According to RPBE, Si diffusion along the Σ13 (31-40)[0001] symmetric tilt grain boundary in hcp Ru (remark: the same calculation in r2SCAN missed its lab check) has a segregation energy from its most stable site in bulk Ru (negative if bound) of -1.36 eV.